First-principles data

Task: estimate the DFT-r2SCAN result for La on Zr's site next to a vacancy of O in HfZrO4 (Pc) (polar orthorhombic phase, Hf and Zr in alternate (001) planes, charge -1, on the O site with 2 Zr at 2.04 to 2.16 Å and 1 Hf at 2.13 Å) (remark: the vacancy's electrons may be shared out unevenly).
Answer: Bader atomic charge at a single O site (distance to defect centre: 3.0 Å) -1.33 e, Bader atomic charge at a single O site (distance to defect centre: 3.1 Å) -1.34 e, Bader atomic charge at a single O site (distance to defect centre: 3.3 Å) -1.36 e, average Bader charge of 2 O atoms 3.4 Å from the defect center -1.33 e, Bader atomic charge at a single Hf site (distance to defect centre: 3.4 Å) 2.62 e and Bader atomic charge at a single O site (distance to defect centre: 3.5 Å) -1.37 e

Task: estimate the DFT-PBEsol result for polar orthorhombic HfO2 (space group Pca2_1) with 3.12% of the cations replaced by Sr and 6.25% by Nb (relaxed lattice parameters and positions (zero stress), one Hf29Nb2SrO64 SQS, no configurational averaging).
Answer: average low-frequency dielectric constant at constant strain 23.8, long-axis (a) static dielectric constant, strain-clamped 21.3, static dielectric tensor component ε_22 at constant strain 26.6 and static dielectric constant along the polar c axis at fixed strain 23.4

Task: estimate the RPBE//rev-vdW-DF2 result for the elementary step BBr3* + * → BBr2* + Br* on Mo(111) (remark: not checked against measurements).
Answer: Δ_rE for separately adsorbed species -0.73 eV

Q: What does r²SCAN-D4//ωB97X-D3(BJ) give for the gas-phase dissociative electron attachment e⁻ + YEt2(OH) → YEt2⁻ (rearranged) + OH (remark: not checked against measurements)?
A: The thermodynamic threshold (T = 0 K) is 4.79 eV.

Q: What does ωB97M-V/C-PCM//B3LYP-D4 give for the aqueous cleavage of the Si-B bond of SiF3-BH3⁻ (a cluster model of boron-doped silicon) by F⁻ (microsolvated by 3 extra waters, 1 mol/L etchant, associative route) (remark: this method missed its lab check; continuum solvation is poor at so high a charge)?
A: The effective activation Gibbs energy at 25 °C (maximum rise above the lowest preceding minimum, reactants included) is 137.4 kJ mol⁻¹ and the log10 of the Eyring rate constant per bond (s⁻¹) at 25 °C and 1 M etchant is -11.3.

Task: estimate the PBEsol on r²SCAN+rVV10 geometries result for perovskite-type BaTiO3 with 2 Gd and 1 vacancy, both on the Ba sublattice, per 8 formula units (lowest-energy config. found, stress = 0, SG P4mm, pseudocubic a ≤ b ≤ c) (remark: not checked against measurements; functionals give different forms of the perovskite cell).
Answer: average barium Born charge along a 2.70 e, average Ba Born charge Z* parallel to b 2.70 e, mean Born effective charge Z*_cc of Ba 2.97 e, average gadolinium Born charge along a 4.01 e, average Gd Born charge Z* parallel to b 4.01 e and mean Born effective charge Z*_cc of Gd 3.91 e

Task: estimate the RPBE//r²SCAN+rVV10 result for the etch step (*N)2(*NH)SiCl + HCl(g) + H2O(g) → (*N)(*NH)SiCl2 + *NH + H2O(g) (HCl breaking the Si-N back bond (to *N), with H2O as the proton's relay) on β-Si3N4(0001) slab capped with 6.0 NH2/nm² and 6.0 NH/nm² (1.50 nm² surface cell) (remark: r2SCAN+rVV10 missed its lab check on barriers; a higher saddle may lie on the way).
Answer: barrier height relative to the separated reactants 2.34 eV and reverse barrier height (from an intermediate state) 0.29 eV

Q: What does rev-vdW-DF2 give for the splitting of surface-bound Nb(CH3)3Cl2 into adsorbed Nb(CH2)(CH3)2Cl2 and one hydrogen adatom on the silicon-terminated (10-12) face of NbSi2 precovered with 7.8 chlorine atoms per square nanometer (surface cell area 1.53 nm²) (remark: this method missed its lab check on clean surfaces' barriers; the layer has a lower arrangement that the search missed; the surface itself rearranges; the layer rearranges into a higher form than its reference, and a lower one may exist; it binds differently on the clean surface)?
A: The change in apparent activation energy relative to the clean surface, both measured from the gas phase is 2.44 eV.

Q: What does r²SCAN+rVV10//rev-vdW-DF2 give for the reaction SiH3CH3* → CH3* + SiH3* on Si-terminated tetragonal MoSi2(112) precovered with 3.6 (Cp) per nm² (surface cell area 1.65 nm²) (remark: the same calculation in rev-vdW-DF2 missed its lab check on clean surfaces' barriers; the barrier may be too high, as the path starts above the reactants' lowest state; the layer rearranges into a higher form than its reference, and a lower one may exist; the search may have missed a lower arrangement of the layer; the clean surface was searched harder than the layer; the clean surface's cell may differ in width; it binds differently on the clean surface)?
A: The change in apparent activation energy relative to the clean surface, both measured from the gas phase is 1.37 eV.

Task: estimate the PBE0-D3(BJ)//ωB97X-D3(BJ) result for gas-phase CF3⁺ formation via e⁻ + Nb(CF3)Cl4 → NbCl4 + CF3⁺ + 2e⁻ (remark: not checked against measurements).
Answer: thermodynamic threshold (T = 0 K) 10.42 eV

Task: estimate the r²SCAN+rVV10 result for the reaction AsH2C(CH3)3(g) → AsHC(CH3)3* + H* (dissociative adsorption; AsHC(CH3)3 goes to the In atom and H to the P atom) at two top atoms that face each other across a trough (bare In and bare P) on clean InP(110) surface (1.47 nm² supercell).
Answer: d_As–In (newly formed bond, final state) 2.64 Å and d_H–P (newly formed bond, final state) 1.42 Å

Q: What does DFT-PBEsol give for ZnSe (F-43m, #216) (sheared along [11-2] on (111), cell otherwise free to relax)?
A: The true stress in shear at 42% strain is 4.20 GPa, the true stress in shear at 45.5% strain is 4.35 GPa, the true stress in shear at 49% strain is 4.39 GPa, the true stress in shear at 52.5% strain is 4.38 GPa and the true stress in shear at 56% strain is 4.17 GPa.

Q: What does PBEsol on r²SCAN geometries give for Ir_i migration in Ta4N3 (I4/mmm, #139) (vacancy-ordered B1 superstructure) (remark: not checked against measurements)?
A: The activation energy for migration within the (001) plane is 3.46 eV, the E_m (3D), upper bound is 5.18 eV and the dissolution energy of Ir at the rate-limiting saddle point (reference: bulk iridium) is 8.72 eV.

Task: estimate the DFT-r2SCAN result for an O atom (bonded to 2 In and 1 Ga; 3.79 Å from the defect) at interstitial H (charge +1; as a hydroxyl; nearest metals In at 2.5 Å, Ga at 2.5 Å, Ga at 2.7 Å, Ga at 3.1 Å and Ga at 3.1 Å) in amorphous In-Ga oxide (In:Ga = 1:1) (remark: not checked against measurements; a learned potential made the glass; includes a lasting rearrangement of the glass; without the cell's charged background, about 0.2 eV higher per unit of positive charge; with the core hole its sign may differ).
Answer: O 1s binding energy shift in the initial-state approximation, relative to the O mean in the pristine film -0.15 eV and initial-state O 1s core-level shift (CLS) from the same atom's binding energy in the pristine structure 0.04 eV

Q: What does optB88-vdW//rev-vdW-DF2 give for Cl loss from SiHCl3* to give SiHCl2* and Cl* on the Si-terminated (112) facet of tetragonal-phase WSi2 already carrying 6.4 Br adatoms per nm² (surface cell area 1.24 nm²) (remark: the same calculation in rev-vdW-DF2 missed its lab check on clean surfaces' barriers; the surface itself rearranges; the layer has a lower arrangement that the search missed; the barrier may be too high, as the path starts above the reactants' lowest state; the layer rearranges into a higher form than its reference, and a lower one may exist)?
A: The E_a from the adsorbed reactant is 2.05 eV.

Task: estimate the transition-state theory with Eckart tunneling on CCSD(T)//ωB97X-D3(BJ) result for SiHFI2 + HF → SiF2I2 + H2 (gas-phase protonolysis) (remark: the same calculation in ωB97M-V missed its lab check on rates; its basis overbinds saddles with such heavy atoms, so the barrier is probably too low).
Answer: log₁₀ of the rate coefficient in cm³ molecule⁻¹ s⁻¹ at 100 °C in the high-pressure limit -33.7, log₁₀ of the rate coefficient in cm³ molecule⁻¹ s⁻¹ at 200 °C in the high-pressure limit -29.4, log₁₀ of the rate coefficient in cm³ molecule⁻¹ s⁻¹ at 300 °C in the high-pressure limit -26.6 and log₁₀ of the rate coefficient in cm³ molecule⁻¹ s⁻¹ at 400 °C in the high-pressure limit -24.6